First-principles data

When V_O–F complex near the a-HfO₂/a-InGa₃Zn₂O₈ interface (2.0 Å into the amorphous HfO2 from interface 1) is calculated with HSE06 (remark: one site in one model; includes a wider rearrangement of the stack; a lower structure may be missing; not checked against measurements), the Eb (positive if bound) vs. interstitial F 4.0 Å into amorphous HfO₂, EF at the valence band maximum of amorphous InGa₃Zn₂O₈ is -2.65 eV, the binding energy versus interstitial F 4.0 Å into amorphous HfO₂, positive if bound, EF at the center of the a-InGa₃Zn₂O₈ band gap is 0.21 eV and the F binding energy relative to interstitial F 4.0 Å into a-HfO₂, positive if bound, EF at the CBM of a-InGa₃Zn₂O₈ is 0.39 eV.